Simulation summary

## AsBiO5Pb (#12), (110) facet
r²SCAN results
surface energy γ: 0.33 J/m²

## Mn3Si (#225), (110) facet
r²SCAN results
surface energy γ: 1.78 J/m²

## STe5Y4 (#12), (100) facet
r2SCAN+rVV10 results
surface energy γ: 0.41 J/m²

## CuS2Sc (#156), (10-11) facet
r²SCAN results
remark: may be polar
surface energy γ: 0.55 J/m²

## Ag2Ga2TeS3 (C2), (001) surface
r²SCAN results
surface energy γ: 0.36 J/m²

## Au6Ca2Ge3 (#189), (10-10) facet
r²SCAN results
surface energy γ: 0.73 J/m²

## SnZn2Zr (#123), (110) facet
r²SCAN results
surface energy γ: 1.11 J/m²

## BaGd2NiO5 (#71), (015) facet
r2SCAN+U+rVV10 results
surface energy γ: 1.25 J/m²

## Fe13Ir3 (P4/mmm), (001) surface
r²SCAN results
surface energy γ: 2.73 J/m²

## Ga (Cmce), (131) surface
r²SCAN results
surface energy γ: 0.82 J/m²
lab value: Ga (Cmce): mean surface energy 0.77 J/m² (293 K)

## BaCaSn2 (#63), (130) facet
r²SCAN results
surface energy γ: 0.59 J/m²

## V2SiO5 (I41/amd), (102) surface
r²SCAN results
remark: may be polar
surface energy γ: 1.66 J/m²

## Co2Fe3 (#166), (01-18) facet
r²SCAN results
surface energy γ: 2.74 J/m²

## Eu2H6Ru (#225), (110) facet
r²SCAN results
surface energy γ: 0.82 J/m²

## GaRh2Zn (#123), (001) facet
r²SCAN results
surface energy γ: 2.10 J/m²

## HgRh2S4 (#227), (111) facet
r²SCAN results
surface energy γ: 0.90 J/m²

## Cd7Hg8O16Rh (#12), (20-1) facet
r²SCAN results
surface energy γ: 0.49 J/m²

## CuLi (#227), (100) facet
r²SCAN results
surface energy γ: 0.90 J/m²

## BiLaS3 (#62), (100) facet
r2SCAN+rVV10 results
surface energy γ: 0.46 J/m²

## AlC2GaHf4 (#187), (10-10) facet
DFT-LDA results
surface energy γ: 2.20 J/m²

## Cd11CrHg12O24 (#12), (11-1) facet
r²SCAN results
surface energy γ: 0.60 J/m²

## GeRb2S3 (#12), (11-1) facet
r²SCAN results
surface energy γ: 0.16 J/m²

## BaAgInSn2 (I4mm), (110) surface
r2SCAN+rVV10 results
surface energy γ: 0.79 J/m²

## Er2Au (Pnma), (001) surface
r²SCAN results
surface energy γ: 1.25 J/m²

## As3Ga4P (#215), (210) facet
r²SCAN results
remark: may be polar
surface energy γ: 1.06 J/m²

## Pd4Te (#43), (111) facet
r²SCAN results
surface energy γ: 1.04 J/m²

## C4F12P2 (#14), (12-1) facet
r2SCAN+rVV10 results
surface energy γ: 0.11 J/m²

## BiHgSb (#156), (11-20) facet
r²SCAN results
surface energy γ: 0.28 J/m²

## Na2Pb3S4 (#166), (10-17) facet
r2SCAN+rVV10 results
surface energy γ: 0.37 J/m²

## θ-Ni2Si (P63/mmc), (11-20) surface, no spin
r²SCAN results
surface energy γ: 1.83 J/m²

## orthorhombic perovskite GaHoO3, (001) facet
r²SCAN results
surface energy γ: 1.60 J/m²

## Cd3HgTe4 (#215), (310) facet
r2SCAN+rVV10 results
surface energy γ: 0.44 J/m²